DFT results

* cubic perovskite CsMgCl3 (Pm-3m): DFT (PBEsol) shear modulus (Hill average) 21.98 GPa, Young's modulus (Hill average) 54.69 GPa, elastic constant C11 64.22 GPa, elastic constant C12 21.35 GPa, elastic constant C44 22.35 GPa
* BaSiF6 (Fm-3m): vdW-DF-cx shear modulus (Hill average) 16.40 GPa, Young's modulus (Hill average) 44.40 GPa, elastic constant C11 129.4 GPa, elastic constant C12 10.99 GPa, elastic constant C44 4.17 GPa